DFT results

Compound & Space group & System & Method & Remark & Result \\
\hline
WS$_{2}$ (tungsten disulfide) & - & sheet, two layers, parallel, S over W & rev-vdW-DF2 & - & bilayer binding energy 0.397 J/m^2 \\
Sn$_{2}$CSi & P$\bar{4}$m2 & - & DFT-r2SCAN & - & ΔH$_{f}$ 0.65 eV per atom \\
EuSrAgAuAs$_{2}$ & P3m1 & 1 + 1 superlattice & DFT-PBEsol & - & density of electronic states g(E) within roughly 0.4 eV on either side of the Fermi level 0.815 states/eV per atom; spin polarization near the Fermi level 70.28 %; max. atomic spin moment m$_{s}$ 6.570 Bohr magnetons \\
Bi$_{2}$Se$_{3}$ (bismuth selenide) & - & sheet, two layers, parallel, Se over Bi & PBE+D3(BJ) & - & computed smallest valence-to-conduction band gap at the same k-point 0.630 eV \\
CoO$_{2}$ (cobalt dioxide) & - & sheet, two layers, parallel, O over O & LDA+U & - & net magnetic moment μ 0.33 μB/atom \\
HCaOCl & P6$_{3}$mc & - & r2SCAN+D3(BJ) & - & m$_{h}$* (harmonic average over directions) 1.474 m₀ \\
Pb$_{2}$CSi & R3m & - & DFT-PBEsol & - & density of electronic states g(E) within roughly 0.4 eV on either side of the Fermi level 0.232 states/eV per atom \\
Al$_{3}$Sn & I4/mmm & - & rSCAN & doubtful: it includes the strain energy of another functional's geometry & ΔH$_{f}$ 0.23 eV per atom \\
LiTaNCl & P$\bar{6}$m2 & - & AM05 & doubtful & density of electronic states g(E) within roughly 0.4 eV on either side of the Fermi level 0.400 states/eV per atom \\
rhombohedral lithium niobate & R3c & - & DFT-PBEsol & doubtful & CBM effective mass 1.42 m₀ \\
TiSe$_{2}$ (titanium diselenide) & - & sheet, two layers, turned 180°, Se over Se & SCAN & - & electron work function 5.45 eV \\
CuAu-ordered Ga$_{2}$AsP & - & 1 + 1 superlattice & DFT-r2SCAN & - & VRH shear modulus G 51.38 GPa; Young's modulus E in the Hill approximation 127.5 GPa; isotropic Poisson ratio (VRH) 0.241; Vickers hardness H$_{V}$ from an empirical formula 7.758 GPa; polycrystalline longitudinal sound velocity 5.661 km s⁻¹; transverse sound velocity v$_{t}$ of the polycrystalline aggregate 3.307 km s⁻¹ \\